Task: estimate the DFT (PBEsol) result for BeZnTe2 (space group Pmn21) (+1.2% uniaxial strain along [001]).
Answer: lowest optical-branch frequency at the BZ center (negative for an imaginary mode) 51.63 1/cm, mean electronic dielectric constant ε∞ 8.269 and static refractive index n(0) averaged over directions 2.876